Calculated properties

[r2SCAN+rVV10] Pca2_1 HfO₂ (101) slab in vacuum (12 cation layers), bulk P ∥ c, clean slab (remark: not checked against measurements; it may have no barrier to the lower form; only metastable): effective coordination number in cation layer 7, counted from the positively polarized surface = 6.5, effective coordination number in cation layer 8, counted from the positively polarized surface = 6.5, effective coordination number in cation layer 9, counted from the positively polarized surface = 6.4, effective coordination number in cation layer 10, counted from the positively polarized surface = 6.4, effective coordination number in cation layer 11, counted from the positively polarized surface = 6.1, effective coordination number in cation layer 12, counted from the positively polarized surface = 4.9
[r2SCAN+rVV10] unsupported (011) nanosheet comprising 7 cationic layers of antipolar Pbca-Hf₀.₅Zr₀.₅O₂, orientation given in the axes of a 10.0 × 5.2 × 5.1 Å cell, Hf planes alternating with Zr planes, both faces clean (remark: not checked against measurements): layer-resolved ECoN, cation layer 7 from the higher-E_vac surface = 4.7